Relaxed structures from a DFT study of Ge on Si's site at the C core of the Frank partial of vacancy type in SiC (P63mc)

They can include metastable forms and reference structures, such as a clean host or a free molecule. Learned potentials proposed many of the starting structures, and made any amorphous part.

The defect in the dipole's cell (C360GeSi359, charge -2), relaxed in r2SCAN:
720
Lattice="15.9459 -19.0004 0.0069 16.0182 19.0004 0.1043 0 0 12.3107" pbc="T T T"
C 14.196 -6.487 0.044
Si 24.798 -8.033 0.066
C 19.481 -6.545 0.062
Si 15.983 -5.927 0.059
Si 21.237 -5.859 0.066
C 16.03 -4.058 0.087
C 21.252 -3.999 0.079
C 10.711 -3.71 0.06
Si 17.797 -3.433 0.088
Si 12.552 -3.337 0.09
C 17.869 -1.564 0.111
Si 16.134 -0.933 0.128
Si 21.351 -0.898 0.101
C 16.112 0.931 0.148
C 21.239 0.919 0.142
Si 19.527 1.544 0.132
C 8.985 2.861 0.115
C 14.289 3.411 0.142
C 19.488 3.419 0.114
Si 10.731 3.746 0.143
Si 21.257 3.967 0.104
Si 16.032 4.055 0.125
C 10.687 5.605 0.108
Si 7.117 5.752 0.062
C 21.278 5.841 0.091
C 16.009 5.931 0.106
Si 12.458 6.377 0.108
Si 17.774 6.566 0.097
C 7.127 7.658 0.063
C 12.468 8.255 0.091
C 17.768 8.462 0.083
Si 10.66 8.687 0.084
Si 15.993 9.077 0.085
C 10.663 10.566 0.068
C 12.694 -1.512 0.166
Si 10.986 -0.873 0.22
Si 14.384 1.55 0.178
C 11.039 0.916 0.276
Si 9.221 1.016 0.387
Ge 6.326 0.24 1.2
C 8.001 -3.321 1.405
Si 4.439 -2.318 1.427
C 4.406 -0.385 1.361
Si 0.779 0.323 1.45
C 16.783 -16.753 1.487
C 18.618 -14.198 1.526
C 13.238 -14.034 1.518
Si 15.031 -13.487 1.524
Si 20.403 -13.511 1.549
C 15.045 -11.567 1.547
C 9.733 -11.099 1.527
Si 13.287 -10.822 1.542
C 7.946 -8.39 1.506
Si 11.514 -8.149 1.541
C 6.165 -5.677 1.48
Si 7.971 -5.229 1.464
C 2.617 -2.913 1.458
C 6.339 2.367 1.487
Si 2.66 2.878 1.48
C 20.402 -11.583 1.574
Si 18.607 -10.992 1.562
C 18.598 -9.094 1.578
C 13.268 -8.928 1.556
C 23.925 -8.745 1.602
Si 16.83 -8.454 1.574
Si 22.119 -8.3 1.593
C 16.844 -6.566 1.595
C 22.117 -6.436 1.604
C 11.521 -6.265 1.555
Si 18.611 -5.932 1.603
Si 13.34 -5.832 1.585
Si 23.865 -5.701 1.605
C 18.645 -4.063 1.622
C 13.398 -3.983 1.625
C 23.842 -3.887 1.608
Si 15.184 -3.416 1.631
Si 20.399 -3.398 1.621
Si 9.821 -3.015 1.602
Si 25.486 -2.952 1.606
C 29.11 -2.934 1.596
C 20.485 -1.544 1.639
Si 24.218 -1.067 1.598
C 30.896 -0.306 1.578
C 25.29 0.467 1.56
Si 27.185 0.527 1.583
C 27.375 2.524 1.603
Si 29.185 3.025 1.604
Si 8.04 3.323 1.628
C 22.097 3.35 1.643
Si 23.884 3.782 1.61
C 8.031 5.228 1.615
C 23.936 5.642 1.614
C 13.37 5.842 1.65
C 18.641 5.929 1.637
Si 25.756 5.996 1.621
Si 9.778 6.103 1.64
Si 15.127 6.536 1.643
Si 20.421 6.495 1.629
C 9.798 7.985 1.625
Si 7.983 8.38 1.604
C 15.122 8.423 1.627
C 20.418 8.385 1.618
Si 23.994 8.715 1.618
Si 13.329 8.944 1.627
Si 18.658 9.071 1.619
C 13.318 10.843 1.611
C 18.641 10.973 1.607
Si 11.509 11.307 1.607
Si 22.203 11.409 1.605
Si 16.857 11.63 1.607
C 11.494 13.22 1.6
C 16.838 13.551 1.594
Si 13.214 14.094 1.597
Si 18.633 14.167 1.585
Si 14.967 16.756 1.58
C 15.276 -1.553 1.668
Si 13.552 -0.915 1.702
Si 18.732 -0.932 1.65
C 13.561 0.927 1.728
C 18.673 0.929 1.67
Si 22.193 1.481 1.691
Si 16.95 1.561 1.682
C 11.676 3.321 1.692
C 16.89 3.44 1.665
Si 13.409 3.99 1.678
Si 18.645 4.049 1.652
C 9.959 -1.184 1.791
Si 11.825 1.506 1.788
C 8.775 -0.082 2.045
C 7.312 -0.576 2.64
Si 7.183 -2.519 2.903
Si 3.542 0.302 2.938
C 14.046 -16.691 3.034
Si 15.87 -16.099 3.033
Si 8.847 -7.854 3.045
C 8.833 -5.952 3.021
Si 5.312 -4.952 3.012
C 5.344 -3.006 2.973
C 1.707 -0.327 2.98
C 3.583 2.238 3.01
Si 5.395 2.927 3.038
C 15.916 -14.171 3.059
Si 17.712 -13.554 3.069
Si 12.383 -13.298 3.06
C 17.719 -11.634 3.095
C 12.388 -11.38 3.077
Si 15.943 -10.967 3.09
Si 21.264 -10.88 3.121
Si 10.637 -10.573 3.068
C 15.937 -9.072 3.107
C 21.252 -8.994 3.128
C 10.602 -8.677 3.074
Si 14.179 -8.365 3.101
Si 19.474 -8.43 3.123
Si 24.798 -8.033 3.144
C 14.196 -6.487 3.122
C 19.481 -6.545 3.139
C 24.8 -6.166 3.144
Si 15.983 -5.927 3.136
Si 21.237 -5.859 3.144
Si 10.662 -5.574 3.094
Si 26.518 -5.251 3.145
C 10.71 -3.71 3.138
Si 22.991 -3.304 3.147
C 26.49 -3.327 3.144
Si 28.157 -2.322 3.135
C 23.15 -1.419 3.145
C 28.078 -0.27 3.123
Si 29.956 0.353 3.122
Si 24.452 1.261 3.087
C 24.711 3.101 3.142
Si 26.542 3.318 3.146
C 5.379 4.884 3.085
Si 7.117 5.753 3.143
C 7.127 7.658 3.141
C 10.663 10.566 3.146
C 21.304 10.842 3.145
C 15.973 10.98 3.149
Si 14.173 11.555 3.148
Si 19.539 11.581 3.143
C 14.146 13.494 3.137
C 19.527 13.503 3.126
Si 15.925 14.187 3.131
C 15.901 16.115 3.119
Si 17.72 16.748 3.102
C 16.03 -4.058 3.165
C 21.252 -3.999 3.157
Si 17.797 -3.433 3.165
Si 12.551 -3.336 3.168
C 17.869 -1.564 3.189
C 12.693 -1.511 3.244
Si 16.134 -0.933 3.206
Si 21.351 -0.898 3.179
C 16.112 0.931 3.225
C 21.239 0.919 3.22
Si 19.527 1.544 3.209
C 8.987 2.865 3.191
C 14.289 3.411 3.219
C 19.488 3.419 3.191
Si 10.733 3.747 3.22
Si 21.257 3.967 3.182
Si 16.032 4.055 3.203
C 26.608 5.252 3.159
C 10.688 5.606 3.186
C 21.278 5.841 3.169
C 16.009 5.931 3.183
Si 23.079 6.316 3.156
Si 12.458 6.377 3.186
Si 17.774 6.566 3.175
C 23.077 8.199 3.156
C 12.468 8.255 3.169
C 17.768 8.462 3.161
Si 10.66 8.687 3.162
Si 21.323 8.947 3.155
Si 15.993 9.077 3.163
Si 10.984 -0.87 3.299
Si 14.384 1.55 3.255
C 11.043 0.919 3.355
Si 9.226 1.024 3.466
Si 6.36 0.228 4.302
C 4.493 -0.357 4.43
Si 7.971 -5.23 4.543
C 7.999 -3.324 4.485
C 2.627 -2.903 4.535
Si 4.455 -2.307 4.503
Si 0.779 0.322 4.53
C 16.783 -16.752 4.565
C 18.618 -14.198 4.604
C 13.238 -14.034 4.596
Si 15.031 -13.487 4.602
Si 20.403 -13.51 4.63
C 15.045 -11.567 4.625
C 9.733 -11.099 4.605
Si 18.607 -10.992 4.641
Si 13.287 -10.822 4.62
C 13.267 -8.928 4.633
C 7.945 -8.39 4.584
Si 11.514 -8.149 4.619
C 11.52 -6.265 4.633
C 6.165 -5.677 4.558
C 25.29 0.467 4.638
C 6.348 2.289 4.557
Si 2.66 2.879 4.558
C 20.401 -11.583 4.653
C 18.598 -9.094 4.656
C 23.925 -8.745 4.68
Si 16.83 -8.454 4.652
Si 22.119 -8.3 4.671
C 16.844 -6.566 4.673
C 22.117 -6.436 4.681
Si 18.611 -5.932 4.68
Si 13.34 -5.831 4.663
Si 23.865 -5.701 4.683
C 18.645 -4.063 4.7
C 13.398 -3.983 4.703
C 23.842 -3.887 4.685
Si 15.184 -3.416 4.708
Si 20.399 -3.398 4.699
Si 9.818 -3.013 4.679
Si 25.486 -2.952 4.684
C 29.11 -2.933 4.674
C 15.276 -1.553 4.746
C 20.486 -1.544 4.717
Si 24.218 -1.067 4.676
Si 18.732 -0.932 4.728
C 30.896 -0.306 4.657
Si 27.185 0.527 4.661
C 18.673 0.929 4.748
C 27.375 2.524 4.681
Si 29.185 3.025 4.682
Si 8.037 3.309 4.705
C 22.097 3.35 4.721
C 16.891 3.44 4.742
Si 23.884 3.782 4.688
Si 18.645 4.049 4.73
C 8.029 5.22 4.692
C 23.936 5.642 4.692
C 13.37 5.843 4.728
C 18.641 5.929 4.715
Si 25.755 5.996 4.699
Si 9.777 6.1 4.717
Si 15.127 6.536 4.721
Si 20.421 6.495 4.707
C 9.797 7.983 4.702
Si 7.983 8.379 4.683
C 15.122 8.423 4.705
C 20.418 8.385 4.696
Si 23.994 8.715 4.695
Si 13.329 8.944 4.704
Si 18.658 9.071 4.697
C 13.318 10.843 4.689
C 18.642 10.973 4.685
Si 11.509 11.307 4.684
Si 22.203 11.409 4.682
Si 16.858 11.631 4.685
C 11.494 13.22 4.678
C 16.841 13.554 4.671
Si 13.214 14.094 4.675
Si 18.637 14.171 4.662
Si 14.968 16.756 4.658
Si 13.552 -0.914 4.779
C 13.562 0.927 4.807
Si 22.193 1.481 4.768
Si 16.95 1.561 4.759
C 11.676 3.323 4.77
Si 13.409 3.991 4.756
C 9.95 -1.18 4.866
Si 11.827 1.508 4.867
C 8.765 -0.069 5.115
C 7.283 -0.561 5.688
Si 7.181 -2.513 5.978
Si 3.564 0.305 6.006
C 14.046 -16.691 6.112
Si 15.87 -16.098 6.11
C 15.916 -14.171 6.137
Si 17.711 -13.554 6.147
Si 12.383 -13.298 6.138
Si 10.637 -10.573 6.146
Si 8.847 -7.854 6.122
C 8.834 -5.953 6.099
Si 5.313 -4.951 6.09
C 5.346 -3.004 6.051
C 1.72 -0.325 6.052
C 3.586 2.238 6.086
Si 5.402 2.91 6.107
C 17.719 -11.635 6.173
C 12.388 -11.38 6.155
Si 15.943 -10.967 6.168
Si 21.265 -10.88 6.199
C 15.937 -9.072 6.185
C 21.253 -8.995 6.205
C 10.602 -8.678 6.152
Si 14.179 -8.365 6.178
Si 19.474 -8.43 6.2
Si 24.798 -8.033 6.221
C 14.197 -6.487 6.2
C 19.481 -6.545 6.217
C 24.8 -6.166 6.221
Si 15.983 -5.927 6.214
Si 21.237 -5.859 6.222
Si 10.662 -5.574 6.171
Si 26.518 -5.251 6.223
C 16.031 -4.058 6.242
C 21.252 -3.999 6.234
C 10.71 -3.709 6.215
Si 17.797 -3.433 6.243
Si 12.55 -3.336 6.245
Si 22.991 -3.304 6.225
C 26.49 -3.327 6.222
Si 28.157 -2.322 6.213
C 23.15 -1.419 6.223
C 28.078 -0.27 6.201
Si 29.957 0.353 6.2
Si 24.452 1.261 6.164
C 24.711 3.101 6.22
Si 26.542 3.318 6.223
C 5.383 4.874 6.158
C 26.608 5.252 6.236
Si 7.117 5.749 6.219
C 21.278 5.841 6.247
Si 23.079 6.316 6.233
C 7.127 7.656 6.219
C 23.077 8.199 6.233
C 12.468 8.255 6.247
C 17.768 8.462 6.239
Si 10.66 8.686 6.24
Si 21.323 8.947 6.233
Si 15.993 9.077 6.24
C 10.663 10.566 6.224
C 21.304 10.843 6.223
C 15.974 10.981 6.227
Si 14.174 11.556 6.225
Si 19.539 11.582 6.221
C 14.147 13.495 6.215
C 19.529 13.505 6.204
Si 15.927 14.189 6.209
C 15.904 16.116 6.196
Si 17.726 16.75 6.178
C 17.869 -1.564 6.266
C 12.69 -1.51 6.32
Si 16.134 -0.933 6.284
Si 21.351 -0.898 6.257
C 16.113 0.931 6.303
C 21.239 0.919 6.297
Si 19.527 1.544 6.287
Si 14.385 1.551 6.333
C 8.986 2.865 6.269
C 14.29 3.411 6.297
C 19.488 3.42 6.269
Si 10.732 3.747 6.298
Si 21.257 3.967 6.259
Si 16.033 4.056 6.281
C 10.688 5.606 6.263
C 16.009 5.931 6.261
Si 12.458 6.377 6.263
Si 17.774 6.566 6.253
Si 10.981 -0.87 6.374
C 11.041 0.919 6.431
Si 9.222 1.024 6.542
Si 6.352 0.23 7.374
C 4.492 -0.357 7.51
C 16.785 -16.752 7.642
C 6.165 -5.677 7.636
Si 7.971 -5.228 7.619
C 7.999 -3.32 7.561
C 2.629 -2.903 7.613
Si 4.456 -2.307 7.581
Si 0.786 0.323 7.604
C 6.348 2.287 7.635
Si 2.662 2.878 7.634
C 18.619 -14.199 7.681
C 13.238 -14.034 7.673
Si 15.031 -13.487 7.679
Si 20.406 -13.516 7.704
C 15.045 -11.567 7.702
C 20.402 -11.586 7.729
C 9.733 -11.099 7.682
Si 18.608 -10.994 7.718
Si 13.287 -10.822 7.697
C 18.599 -9.095 7.733
C 13.268 -8.928 7.711
Si 16.83 -8.454 7.73
C 7.945 -8.39 7.661
Si 22.119 -8.3 7.749
Si 11.514 -8.149 7.696
C 11.521 -6.265 7.71
Si 13.341 -5.831 7.74
C 30.9 -0.306 7.733
C 25.289 0.467 7.715
Si 27.185 0.527 7.738
C 16.842 13.555 7.749
Si 18.638 14.172 7.74
Si 14.97 16.757 7.735
C 23.925 -8.746 7.758
C 16.844 -6.566 7.75
C 22.118 -6.436 7.759
Si 18.611 -5.932 7.758
Si 23.865 -5.701 7.76
C 18.645 -4.063 7.778
C 13.399 -3.983 7.779
C 23.842 -3.887 7.763
Si 15.185 -3.416 7.786
Si 20.399 -3.398 7.777
Si 9.819 -3.012 7.757
Si 25.486 -2.952 7.761
C 29.111 -2.933 7.751
C 15.276 -1.553 7.823
C 20.486 -1.544 7.794
Si 24.218 -1.067 7.754
Si 18.732 -0.932 7.805
C 18.673 0.929 7.826
Si 22.193 1.481 7.846
Si 16.95 1.561 7.837
C 27.375 2.524 7.758
Si 29.185 3.025 7.759
Si 8.037 3.308 7.783
C 11.676 3.322 7.847
C 22.097 3.35 7.798
C 16.891 3.44 7.82
Si 23.884 3.782 7.765
Si 13.409 3.991 7.833
Si 18.645 4.049 7.808
C 8.029 5.219 7.77
C 23.936 5.642 7.77
C 13.37 5.842 7.805
C 18.641 5.929 7.793
Si 25.755 5.996 7.777
Si 9.777 6.1 7.795
Si 15.127 6.536 7.798
Si 20.421 6.495 7.785
C 9.797 7.983 7.78
Si 7.983 8.378 7.76
C 15.122 8.423 7.782
C 20.418 8.385 7.774
Si 23.994 8.715 7.773
Si 13.329 8.944 7.782
Si 18.658 9.071 7.775
C 13.318 10.844 7.767
C 18.642 10.974 7.763
Si 11.509 11.307 7.762
Si 22.203 11.409 7.76
Si 16.859 11.632 7.763
C 11.494 13.22 7.755
Si 13.215 14.095 7.752
C 9.951 -1.18 7.943
Si 13.552 -0.914 7.855
C 13.562 0.927 7.883
Si 11.826 1.507 7.943
C 8.765 -0.069 8.187
C 7.284 -0.56 8.753
C 5.347 -3.003 9.13
Si 7.182 -2.513 9.054
C 1.72 -0.325 9.13
Si 3.562 0.305 9.085
C 14.046 -16.691 9.189
Si 15.87 -16.098 9.187
C 15.916 -14.171 9.214
Si 17.711 -13.555 9.223
Si 12.383 -13.298 9.216
C 12.388 -11.38 9.233
Si 15.943 -10.968 9.245
Si 10.637 -10.573 9.224
C 10.602 -8.678 9.229
Si 8.848 -7.855 9.199
C 8.835 -5.954 9.175
Si 10.663 -5.574 9.248
Si 5.313 -4.95 9.168
Si 24.452 1.261 9.242
C 3.586 2.238 9.164
Si 5.402 2.91 9.184
C 5.383 4.874 9.236
C 17.719 -11.635 9.25
Si 21.265 -10.88 9.275
C 15.937 -9.072 9.262
C 21.253 -8.995 9.282
Si 14.179 -8.365 9.256
Si 19.474 -8.43 9.278
Si 24.798 -8.033 9.299
C 14.197 -6.487 9.277
C 19.481 -6.545 9.295
C 24.8 -6.166 9.299
Si 15.983 -5.927 9.291
Si 21.237 -5.859 9.299
Si 26.518 -5.251 9.3
C 16.03 -4.058 9.32
C 21.252 -3.999 9.312
C 10.711 -3.71 9.291
Si 17.797 -3.433 9.32
Si 12.551 -3.337 9.322
Si 22.991 -3.304 9.302
C 26.49 -3.327 9.299
Si 28.157 -2.322 9.29
C 17.869 -1.564 9.344
C 23.15 -1.419 9.301
Si 21.351 -0.898 9.334
C 28.078 -0.27 9.278
Si 29.957 0.353 9.276
C 8.986 2.864 9.347
C 24.711 3.101 9.297
Si 26.542 3.318 9.301
C 19.488 3.419 9.347
Si 21.257 3.967 9.337
C 26.608 5.252 9.314
C 10.687 5.605 9.341
Si 7.117 5.749 9.297
C 21.278 5.841 9.324
C 16.009 5.931 9.339
Si 23.079 6.316 9.311
Si 12.458 6.377 9.341
Si 17.774 6.566 9.33
C 7.127 7.655 9.296
C 23.077 8.199 9.311
C 12.468 8.255 9.324
C 17.768 8.462 9.316
Si 10.66 8.686 9.317
Si 21.323 8.947 9.311
Si 15.993 9.077 9.318
C 10.663 10.566 9.302
C 21.304 10.843 9.3
C 15.974 10.981 9.304
Si 14.174 11.556 9.303
Si 19.539 11.582 9.299
C 14.147 13.495 9.292
C 19.529 13.505 9.282
Si 15.927 14.189 9.287
C 15.904 16.117 9.273
Si 17.726 16.75 9.256
C 12.693 -1.511 9.397
Si 16.134 -0.933 9.361
C 16.112 0.931 9.381
C 21.239 0.919 9.375
Si 19.527 1.544 9.365
Si 14.384 1.55 9.411
C 14.289 3.411 9.375
Si 10.732 3.747 9.376
Si 16.032 4.055 9.358
Si 10.985 -0.871 9.45
C 11.042 0.918 9.507
Si 9.225 1.022 9.616
Si 6.349 0.23 10.442
C 8.004 -3.329 10.634
C 4.491 -0.358 10.592
C 16.783 -16.752 10.719
C 7.946 -8.39 10.739
C 6.166 -5.677 10.713
Si 7.973 -5.232 10.695
C 2.628 -2.903 10.691
Si 4.455 -2.307 10.66
Si 0.778 0.323 10.679
C 6.347 2.288 10.715
Si 2.66 2.878 10.712
C 18.618 -14.198 10.758
C 13.238 -14.034 10.751
Si 15.031 -13.487 10.757
Si 20.403 -13.51 10.779
C 15.045 -11.567 10.78
C 20.401 -11.583 10.805
C 9.733 -11.099 10.76
Si 18.607 -10.992 10.795
Si 13.287 -10.822 10.775
C 18.598 -9.094 10.811
C 13.268 -8.928 10.789
C 23.925 -8.745 10.835
Si 16.83 -8.454 10.807
Si 22.119 -8.3 10.826
Si 11.514 -8.149 10.774
C 16.844 -6.566 10.828
C 22.117 -6.436 10.837
C 11.521 -6.265 10.788
Si 18.611 -5.932 10.836
Si 13.34 -5.832 10.818
Si 23.865 -5.701 10.838
C 23.842 -3.887 10.841
Si 9.822 -3.016 10.833
Si 25.486 -2.952 10.839
C 29.11 -2.933 10.829
Si 24.218 -1.067 10.831
C 30.896 -0.306 10.809
C 25.29 0.467 10.793
Si 27.185 0.527 10.816
C 27.375 2.524 10.836
Si 29.185 3.025 10.837
Si 23.884 3.782 10.843
C 8.028 5.219 10.848
C 23.936 5.642 10.847
Si 7.983 8.379 10.837
C 13.318 10.843 10.844
C 18.642 10.973 10.84
Si 11.509 11.307 10.839
Si 22.203 11.409 10.838
Si 16.858 11.632 10.84
C 11.494 13.22 10.833
C 16.841 13.554 10.827
Si 13.214 14.094 10.83
Si 18.638 14.172 10.818
Si 14.967 16.756 10.812
C 18.645 -4.063 10.855
C 13.398 -3.983 10.857
Si 15.184 -3.416 10.863
Si 20.399 -3.398 10.854
C 15.276 -1.553 10.901
C 20.485 -1.544 10.872
Si 13.552 -0.915 10.933
Si 18.732 -0.932 10.883
C 18.672 0.929 10.904
Si 22.193 1.481 10.924
Si 16.95 1.561 10.915
Si 8.037 3.307 10.861
C 11.675 3.321 10.925
C 22.097 3.35 10.876
C 16.89 3.44 10.898
Si 13.409 3.99 10.911
Si 18.645 4.049 10.885
C 13.37 5.842 10.883
C 18.641 5.929 10.87
Si 25.755 5.996 10.854
Si 9.777 6.1 10.873
Si 15.127 6.536 10.876
Si 20.421 6.495 10.862
C 9.797 7.983 10.858
C 15.122 8.423 10.86
C 20.418 8.385 10.851
Si 23.994 8.715 10.85
Si 13.329 8.944 10.86
Si 18.658 9.071 10.853
C 9.962 -1.185 11.019
C 13.56 0.927 10.962
Si 11.825 1.506 11.021
C 8.774 -0.082 11.258
C 7.32 -0.597 11.768
Si 7.187 -2.525 12.125
Si 5.313 -4.951 12.246
C 5.346 -3.001 12.208
C 1.704 -0.326 12.203
Si 3.54 0.302 12.159
C 3.585 2.238 12.242
C 14.046 -16.691 12.267
Si 15.87 -16.099 12.265
C 15.916 -14.171 12.291
Si 17.712 -13.554 12.301
Si 12.383 -13.298 12.293
C 17.719 -11.634 12.328
C 12.388 -11.38 12.31
Si 15.943 -10.967 12.323
Si 10.637 -10.573 12.301
C 15.937 -9.072 12.34
C 10.602 -8.678 12.307
Si 14.179 -8.365 12.334
Si 8.848 -7.855 12.278
C 8.834 -5.953 12.254
Si 10.663 -5.575 12.326
Si 24.452 1.261 12.32
Si 5.396 2.928 12.259
C 5.379 4.885 12.309
Si 17.72 16.748 12.332
Si 21.264 -10.88 12.353
C 21.252 -8.994 12.36
Si 19.474 -8.43 12.355
C 24.8 -6.166 12.377
Si 26.518 -5.251 12.378
Si 22.991 -3.304 12.38
C 26.49 -3.327 12.377
Si 28.157 -2.322 12.368
C 23.15 -1.419 12.378
C 28.078 -0.27 12.356
Si 29.956 0.353 12.354
C 24.711 3.101 12.375
Si 26.542 3.318 12.379
C 26.608 5.252 12.392
Si 23.079 6.316 12.389
C 23.078 8.199 12.389
Si 21.323 8.947 12.388
C 21.304 10.842 12.378
C 15.973 10.98 12.381
Si 14.173 11.555 12.381
Si 19.539 11.582 12.376
C 14.146 13.494 12.37
C 19.528 13.504 12.36
Si 15.925 14.187 12.364
C 15.901 16.115 12.351
